formula  space group  case  functional  remark  isotropic ²⁷Al hyperfine coupling a [MHz]  axial ²⁷Al hyperfine coupling b (A∥ = a + 2b) [MHz]
α-quartz SiO2  P3_221  point defect Al_Si, charge +1, spin 1, about C2 symmetry, nucleus: Al with 4 O at 1.67 to 1.80 Å, part of the defect, 1.8 Å from the atom with the most spin  r2SCAN on HSE06 geometries  HSE06, which gave the structure, may spread the hole too far; the isotropic part lacks core polarization  -23.4  -0.41